Computed values

Cr1 Mo3 N4 (C2/m), at 10 GPa by r2SCAN → volume 9.4 Å³/atom
Al6 As3 P1 Sb2 (Pmm2) by LDA → transverse speed of sound in a polycrystal 3.105 km/s, elastic Debye temperature 356.8 K
B3 Ca3 Li1 Mg1 N6 (R-3m), (0001)-plane biaxial strain: +3.6%, cell clamped out of plane by r2SCAN → mean distance to the nearest neighbour 1.744 Å, shortest distance from N to its first shell of neighbours 1.338 Å, longest distance from N to its first shell of neighbours 1.338 Å
C6 Si1 Ta5 Ti2 (R3m) by r2SCAN → energy of formation -0.76 eV/atom
Na (Im-3m) by PBE → density of states within about 0.2 eV of the Fermi level 0.457 states/eV per atom, mean Fermi velocity 10.87 10⁵ m/s, shear modulus (Hill average) 2.72 GPa, Young's modulus (Hill average) 7.30 GPa, elastic constant C11 8.59 GPa, elastic constant C12 7.26 GPa; vs observed: shear modulus 2.53 GPa, Young's modulus 6.8 GPa (bcc), C11 7.39 GPa (bcc, single crystal), C12 6.22 GPa (bcc, single crystal)
Mg1 O2 Zn1 (P-4m2), ε_biax = +1.5% in the (001) plane by r2SCAN → volume 11.9 Å³/atom
cristobalite-type BAsO4 by HSE03 → calculated smallest direct gap 6.599 eV
2H-Si by GW (G0W0@PBE) → calculated smallest direct gap 1.642 eV; vs observed: Si (Fd-3m): smallest direct gap 3.5 eV (single crystal, approximate)